DFT results

perovskite-structured BaTiO₃ with 1 vacancy on the Ba sublattice and 1 on the O sublattice per 8 f.u. (stress-free, lowest-energy arrangement identified) was studied in LDA (remark: not checked against measurements), where its energy relative to 0.875 perovskite BaTiO3 + 0.125 rutile TiO2 equals 370.6 meV per formula unit.